Calculated properties

| crystal | symmetry | system | method | remark | result |
|---|---|---|---|---|---|
| tetragonal AlZn7Ca2 | P-4m2 | - | r2SCAN | - | density 5.03 g/cm³; energy above competing phases 19 meV/atom; cohesive energy 2.08 eV/atom; states at Fermi level 0.40 per eV per atom |
| (010)-oriented orthorhombic Mn3Co2O8 surface | Pmn2_1 | against: water | band alignment (HSE06, as a correction to r2SCAN) | a learned potential puts a cut that couldn't be used 0.15 J/m² lower | margin for making hydrogen at pH 7 by HSE06 -1.01 eV; margin for making oxygen at pH 7 by HSE06 2.02 eV; limiting margin for splitting neutral water by HSE06 -1.01 eV |
| (10-11)-oriented hexagonal SrP surface | P-62m | - | r2SCAN+rVV10 | may be polar | surface energy 0.94 J/m² |
| NaAlO2 | Pna21 | - | HSE06 | - | calculated band gap 5.68 eV |
| kagome Sn2Fe3 | - | - | r2SCAN | - | volume 16.4 Å³ per atom |
| (001)-oriented orthorhombic CuCoMnGe2 surface | Pmma | - | r2SCAN | - | surface energy 1.29 J/m² |
| ThCr2Si2-type Co2BaAs2 | - | - | r2SCAN | - | shear modulus 43 GPa; Young's modulus 107 GPa |
| orthorhombic TiCr2O5 | Cmcm | - | HSE06 | - | calculated least direct gap 3.09 eV |
| rhombohedral Co2Sc3 | R-3 | - | r2SCAN | - | net magnetic moment 0.00 μB per atom |
| La2MoO5 | P4/m | - | r2SCAN+U | - | volume 15.3 Å³ per atom |
| CaCu5-type Fe5Y | - | - | r2SCAN | - | shear modulus 60 GPa; Young's modulus 155 GPa |
| (331)-oriented cubic boron monoarsenide surface | - | - | PBEsol | may be polar | surface energy 1.94 J/m² |
| orthorhombic NiDy2BaO5 | Immm | - | HSE06 | 4f levels left out | calculated least direct gap 3.83 eV |
| monoclinic Ca2CN2I2 | C2/m | - | the RPA on formation and cohesion (on r2SCAN's orbitals) | - | cohesive energy by the RPA 4.47 eV per atom; formation energy by the RPA -1.31 eV per atom |
| (NH4)2Cu(C2O4)2 | P21/c | - | HSE06 | - | calculated band gap 4.27 eV |
| (10-17)-oriented rhombohedral Cu3RhMg2 surface | R-3m | - | r2SCAN | - | surface energy 1.54 J/m² |
| WRu5Si4 | R-3m | - | r2SCAN | - | density 10.25 g/cm³; energy above competing phases 154 meV/atom; cohesive energy 6.20 eV/atom; states at Fermi level 0.49 per eV per atom |
| (110)-oriented tetragonal AlZn2CuS4 surface | I-42m | - | r2SCAN | - | surface energy 0.61 J/m² |
| Sr2V3O9 | Cc | - | r2SCAN+U | - | density 4.23 g/cm³; energy above competing phases -6 meV/atom |
| D019 InTi3 | - | - | r2SCAN | - | bulk modulus 116 GPa |
| rhombohedral AlSbO3 | R-3 | - | r2SCAN+rVV10 | - | formation energy -2.41 eV per atom |
| trigonal MnLi2O2 | P-3m1 | - | PBEsol+DMFT at 600 K | - | share of one kind of magnetic ion in the states at the poorer edge of the gap by DMFT 0.00 % |
| (10-17)-oriented rhombohedral InNaSe2 surface | R-3m | - | r2SCAN | - | surface energy 0.35 J/m² |
| cubic In4GeS4 | Pa-3 | - | AMSET (on r2SCAN's bands) | - | mobility of electrons in the cell 368.2 cm²/(V s); mobility of holes in the cell 21.9 cm²/(V s) |